First-principles data

r²SCAN predicts that orthorhombic ZnSiN2 (space group Pna21) has a lattice thermal conductivity along a at 300 K by the Boltzmann equation in r2SCAN of 50.73 W/(m K), a lattice thermal conductivity along b at 300 K by the Boltzmann equation in r2SCAN of 52.18 W/(m K), a lattice thermal conductivity along c at 300 K by the Boltzmann equation in r2SCAN of 60.24 W/(m K), a free path beyond which half of the heat is carried at 300 K by the Boltzmann equation in r2SCAN of 701.4 nm, a mean lattice thermal conductivity with one isotope of each element at 300 K by the Boltzmann equation in r2SCAN of 56.23 W/(m K) and a share of the heat-carrying phonons' scattering that is by four-phonon collisions at 300 K by the Boltzmann equation in r2SCAN of 3.6 %.
r²SCAN predicts that Ca2Al3Hf18N23 (space group R3m) has a formation energy of -1.82 eV per atom.
r²SCAN predicts that the (221) surface plane of K₂HfO₃ (space group Cmcm) has a surface energy of 0.62 J/m².
r²SCAN gives Y₂AlTeSeBr₃Cl₂ (space group C2) a bulk modulus of 10 GPa.